Simulation summary

compound	space group	case	functional	defect formation energy at the valence band maximum (q = 0) [eV]	defect formation energy at the valence band maximum (q = -1) [eV]	defect formation energy at the valence band maximum (q = -2) [eV]
monoclinic SrGa<sub>2</sub>As<sub>2</sub>	P2/m	nitrogen-on-arsenic substitution, site 2n at 0.24 0.5 0.02, in the growth that favours it most	r2SCAN with HSE06 band edges	1.71	2.77	3.60